DFT results

monoclinic Co4B3 (C2/c, #15), under uniaxial strain of -3% in the [010] direction | DFT-PBEsol | distance from B to its farthest first-shell neighbor: 2.311 Å | average strain perpendicular to the loading direction: 0.986 %
orthorhombic V3B4 (Immm, #71), biaxially strained by +1.6% in the (001) plane | DFT-PBEsol | distance from B to its farthest first-shell neighbor: 1.769 Å | εzz (z normal to the (001) plane): -0.572 %
GaAlB2N4 (Cm), -3% uniaxial strain along [001] | DFT-PBEsol | distance from B to its farthest first-shell neighbor: 1.707 Å | average strain perpendicular to the loading direction: 0.721 %
orthorhombic Ti5NiBSi2 (Amm2, #38), biaxially strained by +2% in the (001) plane | DFT-PBEsol | distance from B to its farthest first-shell neighbor: 2.513 Å | εzz (z normal to the (001) plane): -1.588 %
AlB5N6 (Amm2) | rev-vdW-DF2 | distance from B to its farthest first-shell neighbor: 1.540 Å
Re3B (Cmcm), -1% biaxial strain in the (001) plane | DFT-r2SCAN | distance from B to its farthest first-shell neighbor: 2.228 Å | εzz (z normal to the (001) plane): 1.099 %
monoclinic Ir2B3 (C2/m, #12), under uniaxial strain of -1.5% in the [001] direction | DFT-r2SCAN | distance from B to its farthest first-shell neighbor: 2.281 Å | average strain perpendicular to the loading direction: 0.551 %
orthorhombic barium nitridoborate (P212121, #19), biaxially strained by +1.6% in the (001) plane | DFT-PBEsol | distance from B to its farthest first-shell neighbor: 1.356 Å | εzz (z normal to the (001) plane): -1.590 %
orthorhombic ScBP2 (Amm2, #38), P = 4 GPa | DFT-PBEsol | distance from B to its farthest first-shell neighbor: 1.971 Å | relative change in volume ΔV/V0: -4.830 %
monoclinic Sc4InB2N7 (Cm, #8), biaxially strained by -1% in the (001) plane | DFT-PBE | distance from B to its farthest first-shell neighbor: 1.420 Å | εzz (z normal to the (001) plane): 0.872 %
orthorhombic InB7N8 (Cmm2, #35), P = 4 GPa | rev-vdW-DF2 | distance from B to its farthest first-shell neighbor: 1.537 Å | relative change in volume ΔV/V0: -7.972 %
monoclinic FeCoB2 (P21/m, #11), under uniaxial strain of -1.5% in the [010] direction | DFT-PBE | distance from B to its farthest first-shell neighbor: 1.802 Å | average strain perpendicular to the loading direction: 0.561 %
FeNiB2 (Pmc21), +0.8% uniaxial strain along [010] | DFT-PBEsol | distance from B to its farthest first-shell neighbor: 2.145 Å | average strain perpendicular to the loading direction: -0.252 %
orthorhombic AlB3N4 (Pmm2, #25), P = 4.5 GPa | PBE+D3(BJ) | distance from B to its farthest first-shell neighbor: 1.582 Å | relative change in volume ΔV/V0: -9.025 %
B8N7P (Cm), +1.6% uniaxial strain along [100] | DFT-PBE | distance from B to its farthest first-shell neighbor: 1.852 Å | average strain perpendicular to the loading direction: -0.164 %
β-iron monoboride, biaxially strained by +2% in the (001) plane | DFT-PBE | distance from B to its farthest first-shell neighbor: 1.808 Å | εzz (z normal to the (001) plane): -1.425 %
InB7P8 (Pmm2), at 1.5 GPa | r2SCAN+D3(BJ) | distance from B to its farthest first-shell neighbor: 1.941 Å | relative change in volume ΔV/V0: -4.542 %
orthorhombic Al3B5N8 (Pmm2, #25), P = 4 GPa | rev-vdW-DF2 | distance from B to its farthest first-shell neighbor: 1.632 Å | relative change in volume ΔV/V0: -8.371 %
BC2As (Pmm2) | DFT-PBEsol | distance from B to its farthest first-shell neighbor: 1.684 Å
monoclinic AlB2N3 (C2/m, #12), P = 1 GPa | r2SCAN+rVV10 | distance from B to its farthest first-shell neighbor: 1.514 Å | relative change in volume ΔV/V0: -2.503 %
monoclinic FeCo2NiB2 (Cm, #8), biaxially strained by -1% in the (010) plane | DFT-PBEsol | distance from B to its farthest first-shell neighbor: 2.123 Å | εzz (z normal to the (010) plane): 1.083 %
orthorhombic MnCoB2 (Pmn21, #31), under uniaxial strain of -2.4% in the [001] direction | DFT-PBE | distance from B to its farthest first-shell neighbor: 1.821 Å | average strain perpendicular to the loading direction: 0.742 %
monoclinic B3N2P (Cm, #8), under uniaxial strain of -1.2% in the [010] direction | DFT-PBEsol | distance from B to its farthest first-shell neighbor: 1.679 Å | average strain perpendicular to the loading direction: 0.137 %
orthorhombic AlB7P8 (Pmm2, #25) | r2SCAN+D3(BJ) | distance from B to its farthest first-shell neighbor: 1.916 Å
monoclinic MnFe2CoB2 (Cm, #8), biaxially strained by +1.6% in the (001) plane | DFT-PBE | distance from B to its farthest first-shell neighbor: 2.173 Å | εzz (z normal to the (001) plane): -1.038 %
BC2N (P2221), -1% uniaxial strain along [001] | DFT-PBEsol | distance from B to its farthest first-shell neighbor: 1.579 Å | average strain perpendicular to the loading direction: 0.146 %
CrB (Cmcm), -1% uniaxial strain along [010] | DFT-r2SCAN | distance from B to its farthest first-shell neighbor: 1.768 Å | average strain perpendicular to the loading direction: 0.226 %
orthorhombic osmium diboride (Pmmn, #59), P = 8 GPa | DFT-r2SCAN | distance from B to its farthest first-shell neighbor: 1.888 Å | relative change in volume ΔV/V0: -2.322 %
orthorhombic Mg3FeB8 (Cmmm, #65), biaxially strained by +1.5% in the (001) plane | DFT-PBE | distance from B to its farthest first-shell neighbor: 1.808 Å | εzz (z normal to the (001) plane): -0.354 %
orthorhombic MoCoB (Pnma, #62), biaxially strained by -1% in the (010) plane | DFT-PBE | distance from B to its farthest first-shell neighbor: 2.400 Å | εzz (z normal to the (010) plane): 0.954 %
monoclinic CoFe3B4 (Pm, #6), biaxially strained by -1.2% in the (010) plane | DFT-PBE | distance from B to its farthest first-shell neighbor: 1.816 Å | εzz (z normal to the (010) plane): 1.252 %
orthorhombic Al3B4N6P (Imm2, #44) | DFT-PBE | distance from B to its farthest first-shell neighbor: 1.686 Å